Formula  Symmetry  System  Theory  Remark  Result
arsenopyrite-type FeAsSe  -  Fe-site Co (CoFe)  r²SCAN, against HSE06's band edges  -  dopant donor level below the conduction-band bottom 0.41 eV; defect's deepest level, from the nearer band edge 0.68 eV; defect's acceptor level, above the valence-band top 1.32 eV
Th2Se5  Pbcn  Br on Se's site  a hydrogen-like model (on r²SCAN's band mass)  a hydrogen-like estimate  dopant donor level below the conduction-band bottom 0.00 eV; defect's deepest level, from the nearer band edge 0.00 eV
Bi2O2S  Pnnm, orthorhombic  O-site F (FO)  a hydrogen-like model (on r²SCAN's band mass)  a hydrogen-like estimate  dopant donor level below the conduction-band bottom 0.00 eV; defect's deepest level, from the nearer band edge 0.00 eV
tetragonal PdS  -  S-site Cl (ClS)  a hydrogen-like model (on r²SCAN's band mass)  a hydrogen-like estimate  dopant donor level below the conduction-band bottom 0.02 eV; defect's deepest level, from the nearer band edge 0.02 eV